Computed values

Calculations on CdPb2S3 (space group Immm) (biaxially strained by -0.8% in the (001) plane) with SCAN yield a theoretical smallest direct gap of 1.456 eV.